First-principles data

orthorhombic LiH2N [Fddd], silicon replacing nitrogen, 25% Si doping | DFT-PBE | unit-cell edge length a 7.498 Å | b lattice parameter 7.982 Å | cell parameter along the c axis 10.84 Å | average distance from the impurity site to the 2 nearest atoms 1.529 Å | relative change in mean atomic volume 22.55 %
Si2CGe [P3m1], (11-20) surface, 3.4 Å film | DFT-PBE | vacuum work function 4.6 eV
monoclinic BiSbS3 [Cm], sheet, 1-layer slab | HSE06@PBE (remark: doubtful) | E_vac − E_CBM 4.6 eV
NaCl-type barium sulfide, (001) slab, slab thickness = 19.3 Å | HSE06@PBE | ionization potential 4.9 eV [experiment: BaS (cubic, Fm-3m): ionisation energy 4.9 eV (298 K, photoelectric threshold)]
cubic palladium (Pd) [Fm-3m], (111) slab, slab thickness = 4.5 Å | WC (remark: doubtful) | density of states within about 0.2 eV of the Fermi energy 2.276 states/eV per atom
tetragonal iron(II) tantalate (FeTa2O6) [P4_2/mnm], (100) slab, slab thickness = 9.6 Å | DFT-PBEsol | net magnetic moment μ 0.4 μ_B/atom
wurtzite magnesium telluride, (10-10) slab, slab thickness = 12.0 Å | r²SCAN+D3(BJ) (remark: doubtful: it includes the strain energy of another functional's geometry) | surface energy σ 0.4 J/m²
chalcopyrite CdSnAs2 [I-42d], (110) surface, 4.3 Å film | DFT-PBEsol | E_vac − E_CBM 4.2 eV [experiment: CdSnAs2 (I-42d): electron affinity 4.9 eV]
trigonal Ge3Sn [P-3m1], (10-10) slab, 14.4 Å thick hydrogen-passivated film | MACE-MPA-0 (machine-learned potential) | γ (relative to bulk and molecular H2) 0.245 J/m²
rhombohedral GaAlSb2 [R3m], (11-20) slab, slab thickness = 8.8 Å | DFT-PBE | avg. NN distance rNN 2.679 Å | slab thickness d between the centres of the outermost atoms 7.203 Å | separation of the closest pair of atoms 2.666 Å
monoclinic WMo3Si8 [C2/m], neutral silicon monovacancy (site 4 of 4), 36-atom supercell, elemental reference states | PET-OMat-S (machine-learned potential) | formation energy 2.1 eV
trigonal TaWMo3P5 [P3m1], arsenic replacing phosphorus (site 4 of 5), 1 out of 20 | DFT (LDA) | density of states within about 0.4 eV of the Fermi energy 0.407 states/eV per atom